crystal & functional & remark & result \\
\hline
a-Al11.9B11.5Si9.3Zr4.5O62.8 & r²SCAN+rVV10 & a learned potential made the glass & site-averaged Al Born charge 2.79 e; site-averaged B Born charge 2.25 e; site-averaged O Born charge -1.74 e; site-averaged Si Born charge 3.32 e; site-averaged Zr Born charge 4.31 e \\
a-Si₀.₇₂B₀.₂₈O₀.₇₂₆N₀.₇₅₆ & r²SCAN+rVV10 & a learned potential made the glass & site-averaged B Born charge 2.14 e; site-averaged N Born charge -2.13 e; site-averaged O Born charge -1.83 e; site-averaged Si Born charge 3.28 e \\
a-Si26.5Na13.7O59.8 & r²SCAN+rVV10 & a learned potential made the glass & site-averaged Na Born charge 1.07 e; site-averaged O Born charge -1.60 e; site-averaged Si Born charge 3.05 e \\
a-Ta17.3Hf8.5Al5.7O68.6 & r²SCAN+rVV10 & a learned potential made the glass & site-averaged Al Born charge 3.15 e; site-averaged Hf Born charge 5.27 e; site-averaged O Born charge -2.35 e; site-averaged Ta Born charge 5.75 e \\
amorphous Sn80Si12W8 oxide & r²SCAN+rVV10 & a learned potential made the glass & site-averaged O Born charge -2.02 e; site-averaged Si Born charge 3.47 e; site-averaged Sn Born charge 4.21 e; site-averaged W Born charge 5.30 e \\
a-GeSbSeS (atomic ratio Ge:Sb:Se:S = 10:28:52:10) & r²SCAN+rVV10 & a learned potential made the glass & site-averaged Ge Born charge 2.58 e; site-averaged S Born charge -1.96 e; site-averaged Sb Born charge 3.01 e; site-averaged Se Born charge -1.77 e \\
amorphous Ge37Te50Se13 & r²SCAN+rVV10 & a learned potential made the glass & site-averaged Ge Born charge 2.08 e; site-averaged Se Born charge -2.05 e; site-averaged Te Born charge -1.00 e \\
a-Ta23.3Bi7.4O69.3 & r²SCAN+rVV10 & a learned potential made the glass & site-averaged Bi Born charge 4.34 e; site-averaged O Born charge -2.53 e; site-averaged Ta Born charge 6.11 e \\
a-Ta11.6Nb9.3Hf5.4Ge3.6O70.1 & r²SCAN+rVV10 & a learned potential made the glass & site-averaged Ge Born charge 3.94 e; site-averaged Hf Born charge 5.36 e; site-averaged Nb Born charge 5.79 e; site-averaged O Born charge -2.35 e; site-averaged Ta Born charge 5.93 e \\
a-In18Ga11.1W6.8O64.1 & r²SCAN+rVV10 & a learned potential made the glass & site-averaged Ga Born charge 3.01 e; site-averaged In Born charge 3.42 e; site-averaged O Born charge -2.07 e; site-averaged W Born charge 5.51 e \\
a-Ti16.6Si11.4Ta4.6O67.4 & r²SCAN+rVV10 & a learned potential made the glass & site-averaged O Born charge -2.21 e; site-averaged Si Born charge 3.86 e; site-averaged Ta Born charge 6.11 e; site-averaged Ti Born charge 4.53 e \\
a-Y15.4Zr15.4Hf5O64.1 & r²SCAN+rVV10 & a learned potential made the glass & site-averaged Hf Born charge 4.84 e; site-averaged O Born charge -2.52 e; site-averaged Y Born charge 3.90 e; site-averaged Zr Born charge 4.97 e \\
amorphous In57Ge22Sn13Si8 oxide & r²SCAN+rVV10 & a learned potential made the glass & site-averaged Ge Born charge 3.49 e; site-averaged In Born charge 3.30 e; site-averaged O Born charge -2.00 e; site-averaged Si Born charge 3.27 e; site-averaged Sn Born charge 3.91 e \\
amorphous Al62La31Sc7 oxide & r²SCAN+rVV10 & a learned potential made the glass & site-averaged Al Born charge 2.71 e; site-averaged La Born charge 3.98 e; site-averaged O Born charge -2.11 e; site-averaged Sc Born charge 3.49 e \\
a-SiAsSe (atomic ratio Si:As:Se = 11:6:83) & r²SCAN+rVV10 & a learned potential made the glass & site-averaged As Born charge 1.63 e; site-averaged Se Born charge -0.42 e; site-averaged Si Born charge 2.31 e \\
a-In17.8Sn13.4Si5.1O63.7 & r²SCAN+rVV10 & a learned potential made the glass & site-averaged In Born charge 3.31 e; site-averaged O Born charge -2.03 e; site-averaged Si Born charge 3.32 e; site-averaged Sn Born charge 3.99 e \\
a-Zn19.3In13.2Ga11.4O56.1 & r²SCAN+rVV10 & a learned potential made the glass & site-averaged Ga Born charge 2.92 e; site-averaged In Born charge 3.23 e; site-averaged O Born charge -2.07 e; site-averaged Zn Born charge 2.11 e \\
a-Sn27Zn9.5O63.5 & r²SCAN+rVV10 & a learned potential made the glass & site-averaged O Born charge -2.07 e; site-averaged Sn Born charge 4.07 e; site-averaged Zn Born charge 2.28 e \\
amorphous Si60C40 at 2.417 g/cm³ & r²SCAN+rVV10 & a learned potential made the glass & site-averaged C Born charge -2.93 e; site-averaged Si Born charge 1.95 e \\
a-Zn32.2Si11.9O55.9 & r²SCAN+rVV10 & a learned potential made the glass & site-averaged O Born charge -1.86 e; site-averaged Si Born charge 3.17 e; site-averaged Zn Born charge 2.07 e \\
a-Si29.6Al7.9O45.7N16.9 & r²SCAN+rVV10 & a learned potential made the glass & site-averaged Al Born charge 2.69 e; site-averaged N Born charge -2.09 e; site-averaged O Born charge -1.75 e; site-averaged Si Born charge 3.17 e \\
a-Hf17Zr11Al7.4O60.1N4.5 & r²SCAN+rVV10 & a learned potential made the glass & site-averaged Al Born charge 3.02 e; site-averaged Hf Born charge 4.88 e; site-averaged N Born charge -3.00 e; site-averaged O Born charge -2.44 e; site-averaged Zr Born charge 5.06 e \\
a-Nb21.4Ge4.2Zr4.2O70.2 & r²SCAN+rVV10 & a learned potential made the glass & site-averaged Ge Born charge 3.93 e; site-averaged Nb Born charge 6.02 e; site-averaged O Born charge -2.40 e; site-averaged Zr Born charge 5.53 e \\
a-GeSeS (atomic ratio Ge:Se:S = 15:35:50) & r²SCAN+rVV10 & a learned potential made the glass & site-averaged Ge Born charge 2.46 e; site-averaged S Born charge -0.64 e; site-averaged Se Born charge -0.12 e \\